Simulation summary

PBEsol gives interstitial Pt (Pt(i)) diffusion in A-type La2O3 (path: the lowest for long-range travel within one plane, charge +2) (remark: a rival form or path lies close; not checked against measurements) a lowest principal value of the saddle's elastic dipole less the ground state's orientation average (positive if it expands the crystal) of -3.4 eV, a middle principal value of the saddle's elastic dipole less the ground state's orientation average (positive if it expands the crystal) of -2.2 eV and a highest principal value of the saddle's elastic dipole less the ground state's orientation average (positive if it expands the crystal) of 11.5 eV.

transition-state theory with Eckart tunneling on ωB97M-V//ωB97X-D3(BJ) gives the gas-phase reaction RuCp2 + Si(OH)(OSiH3)3 → RuCp(OH) + Si(OSiH3)3(cyclo[CHCHCHCHCH]) (second reactant: a molecular model of a lone silanol; surface modeled: silica) (remark: not checked against measurements; another of the model's groups binds in the highest saddle, which may lie too low) a log10 of the rate constant in cm³ molecule⁻¹ s⁻¹ (100 °C, high-pressure limit) of -57.7, a log10 of the rate constant in cm³ molecule⁻¹ s⁻¹ (200 °C, high-pressure limit) of -47.4, a log10 of the rate constant in cm³ molecule⁻¹ s⁻¹ (300 °C, high-pressure limit) of -41.7 and a log10 of the rate constant in cm³ molecule⁻¹ s⁻¹ (400 °C, high-pressure limit) of -38.0.

PBEsol on r2SCAN geometries gives an interstitial Be solute atom in hydrogen-containing amorphous silicon nitride (SiN:H, 20% H) (average of the lowest-energy sites of the cells) (remark: not checked against measurements; the glass is a bond-switching model; the guest binds to a flaw of the glass in some cells; this method may prefer other sites) a transition level above valence band (+2/0) of 0.96 eV.

r2SCAN on r2SCAN+rVV10 geometries predicts that a surface Ru atom (bonded to H, 6 Al and 4 Ru, and to C and Ru of the adsorbate; 0.2 Å above the adsorbate-free surface's top heavy atom) beside intact adsorbed (2,4-dimethylpentadienyl)(ethylcyclopentadienyl)ruthenium on bare RuAl(110) (coverage 1.00 per nm²) (remark: partly dissociated, with a bond stretched by over 18%) has a Bader charge of Ru (ground state) of -1.44 e and a Bader charge of Ru (with the core hole, counting its charge) of -1.34 e.

HSE06 ΔSCF on r2SCAN+rVV10 geometries gives a surface Ga atom (bonded to 3 As, and to Cl of the adsorbate; 0.4 Å below the adsorbate-free surface's top heavy atom) beside reacted SiCl4 (split into Cl3Si (on As) and Cl (on Ga)) on pristine In0.5Ga0.5As (110) facet (adsorbed at an areal density of 0.69/nm²) (remark: its lab check passed, but had no case like this; the alloy is an ordered stand-in; other products may be lower) a core-level Ga 2p3/2 binding-energy shift (relative to the substrate's own line) of 0.15 eV.

r2SCAN-D4//ωB97X-D3(BJ) gives the gas-phase abstraction Ir(EtCp)(CO)2 + H → Ir(cyclo[C(CH2CH2)CHCHCHCH])(CO)2 + H2 (remark: the same calculation in ωB97M-V missed its lab check on activation energies) an activation enthalpy at 298 K (from separated reactants, doublet path) of 9.0 kJ/mol.

HSE06 gives a Ge dangling bond (backed by three Ge) with B in place of the Ge near the interface of GeO2 on Ge(001) (0.8 Å into the Ge from interface 1) (remark: one site in one model; this method missed its lab check) an isotropic B-11 hyperfine coupling of the atom with the most spin (charge state -1) of 60.7 MHz.

DD-r2SCAN gives the (C(Si)–C(Si)) defect complex in beta-Si3N4 in No. 176 (spin magnetic moments of 0 and 1 μB in charge states -2 and -3, respectively, metastable in charge state -2) (remark: it has rearranged away from the named sites; one charge is never the lowest (negative U); the carrier changes its orbital on the way; one vibration describes it poorly; such barriers missed their lab check, and real ones can be far lower) a Marcus capture barrier (electron capture at charge -2) of 0.22 eV.